Crystal & Symmetry & System & Theory & Remark & Result \\
\hline
Fe2Mn3NiPt2 & Pmm2 & - & PBEsol+DMFT & - & largest lasting moment of a d shell in the paramagnet 3.268 μB; largest instantaneous moment of a d shell 3.498 μB \\
CTaTe2V & P3m1 & lattice parameters set to VTaCSe2 values & PBEsol+DMFT & - & largest lasting moment of a d shell in the paramagnet 0.128 μB; largest instantaneous moment of a d shell 1.796 μB; mass enhancement of the quasiparticles 1.103 \\
AlO3Ru & R-3 & - & PBEsol+DMFT & - & largest lasting moment of a d shell in the paramagnet 0.575 μB; largest instantaneous moment of a d shell 1.381 μB; mass enhancement of the quasiparticles 1.812 \\
CoPt4 & I4/mmm & +0.8% biaxial strain in the (001) plane & PBEsol+DMFT & - & largest lasting moment of a d shell in the paramagnet 1.340 μB; largest instantaneous moment of a d shell 1.800 μB; mass enhancement of the quasiparticles 2.076 \\
GaNiZn2 & P63/mmc & - & PBEsol+DMFT & - & largest lasting moment of a d shell in the paramagnet 0.015 μB; largest instantaneous moment of a d shell 0.913 μB; mass enhancement of the quasiparticles 1.078 \\
F6NbTi & Fm-3m & - & PBEsol+DMFT & - & largest lasting moment of a d shell in the paramagnet 1.862 μB; largest instantaneous moment of a d shell 2.011 μB \\
Ge2MnRuSc & I-4m2 & - & PBEsol+DMFT & - & largest lasting moment of a d shell in the paramagnet 2.784 μB; largest instantaneous moment of a d shell 3.107 μB \\
CoRu2Si & F-43m & - & PBEsol+DMFT & - & largest lasting moment of a d shell in the paramagnet 1.125 μB; largest instantaneous moment of a d shell 1.645 μB; mass enhancement of the quasiparticles 2.837 \\
CrMo2NPt & P4/mmm & - & PBEsol+DMFT & - & largest lasting moment of a d shell in the paramagnet 0.732 μB; largest instantaneous moment of a d shell 2.148 μB; mass enhancement of the quasiparticles 1.419 \\
Fe3Mn & Pmma & - & PBEsol+DMFT & - & largest lasting moment of a d shell in the paramagnet 1.627 μB; largest instantaneous moment of a d shell 2.467 μB \\
FeHfNi6 & P4/mmm & -1% [001] uniaxial strain & PBEsol+DMFT & - & largest lasting moment of a d shell in the paramagnet 2.671 μB; largest instantaneous moment of a d shell 2.849 μB \\
MoTe4W & Amm2 & - & PBEsol+DMFT & - & largest lasting moment of a d shell in the paramagnet 0.000 μB; largest instantaneous moment of a d shell 1.782 μB \\
As2CMn6 & P-31m & pressure: 10 GPa & PBEsol+DMFT & - & largest lasting moment of a d shell in the paramagnet 0.555 μB; largest instantaneous moment of a d shell 2.054 μB; mass enhancement of the quasiparticles 1.643 \\
In5LaMn & P4/mmm & (100)-plane biaxial strain: -1% & PBEsol+DMFT & - & largest lasting moment of a d shell in the paramagnet 2.887 μB; largest instantaneous moment of a d shell 3.178 μB \\
BiCoLa4Sb & Amm2 & - & PBEsol+DMFT & - & largest lasting moment of a d shell in the paramagnet 0.079 μB; largest instantaneous moment of a d shell 1.385 μB; mass enhancement of the quasiparticles 1.035 \\
Cu3V & Pm-3m & lattice parameters set to VIr3 values & PBEsol+DMFT & - & largest lasting moment of a d shell in the paramagnet 3.153 μB; largest instantaneous moment of a d shell 3.371 μB \\
α-BMo & - & pressure: 2 GPa & PBEsol+DMFT & - & largest lasting moment of a d shell in the paramagnet 0.000 μB; largest instantaneous moment of a d shell 1.716 μB; mass enhancement of the quasiparticles 1.079 \\
NiTa2Se6 & C2/m & - & PBEsol+DMFT & - & largest lasting moment of a d shell in the paramagnet 0.000 μB; largest instantaneous moment of a d shell 0.983 μB; mass enhancement of the quasiparticles 1.030 \\
GeTi2 & I4/mcm & - & PBEsol+DMFT & - & largest lasting moment of a d shell in the paramagnet 0.108 μB; largest instantaneous moment of a d shell 1.651 μB; mass enhancement of the quasiparticles 1.183 \\
Ti2HgBr4 & C2/m & - & PBEsol+DMFT & - & largest lasting moment of a d shell in the paramagnet 0.267 μB; largest instantaneous moment of a d shell 1.611 μB \\
CdPtPd2 & P4/mmm & - & PBEsol+DMFT & - & largest lasting moment of a d shell in the paramagnet 0.044 μB; largest instantaneous moment of a d shell 0.630 μB; mass enhancement of the quasiparticles 1.036 \\
CuO6SrTe & P-31c & (0001)-plane biaxial strain: +1.6% & PBEsol+DMFT & - & largest lasting moment of a d shell in the paramagnet 0.260 μB; largest instantaneous moment of a d shell 0.977 μB; mass enhancement of the quasiparticles 1.268 \\
Mn4C & Pm-3m & - & PBEsol+DMFT & - & largest lasting moment of a d shell in the paramagnet 3.826 μB; largest instantaneous moment of a d shell 3.934 μB \\
HfMoS2Te2 & P3m1 & - & PBEsol+DMFT & - & largest lasting moment of a d shell in the paramagnet 0.314 μB; largest instantaneous moment of a d shell 1.904 μB; mass enhancement of the quasiparticles 1.157 \\
Al2CoCuPt2Ti2 & P-4m2 & sheared by +4.5% between the [001] and [100] axes & PBEsol+DMFT & not the ground state & largest lasting moment of a d shell in the paramagnet 1.287 μB; largest instantaneous moment of a d shell 1.678 μB \\
Cu2FeGaO4 & P-6m2 & - & PBEsol+DMFT & - & largest lasting moment of a d shell in the paramagnet 4.733 μB; largest instantaneous moment of a d shell 4.758 μB \\
CoPd5 & R32 & pressure: 12 GPa & PBEsol+DMFT & - & largest lasting moment of a d shell in the paramagnet 1.880 μB; largest instantaneous moment of a d shell 2.025 μB \\
Fe2Ni5Pd & Pbam & - & PBEsol+DMFT & - & largest lasting moment of a d shell in the paramagnet 2.614 μB; largest instantaneous moment of a d shell 2.807 μB \\
Cu2NiRu5 & R-3m & - & PBEsol+DMFT & - & largest lasting moment of a d shell in the paramagnet 0.558 μB; largest instantaneous moment of a d shell 1.689 μB; mass enhancement of the quasiparticles 1.442 \\
Ti6Al2O & Fm-3m & - & PBEsol+DMFT & - & largest lasting moment of a d shell in the paramagnet 0.120 μB; largest instantaneous moment of a d shell 1.645 μB \\
CoCuMoRh & F-43m & - & PBEsol+DMFT & not the ground state & largest lasting moment of a d shell in the paramagnet 0.705 μB; largest instantaneous moment of a d shell 1.785 μB; mass enhancement of the quasiparticles 1.749 \\
NbPt4S6Se4 & P3m1 & - & PBEsol+DMFT & - & largest lasting moment of a d shell in the paramagnet 0.233 μB; largest instantaneous moment of a d shell 1.704 μB; mass enhancement of the quasiparticles 1.162 \\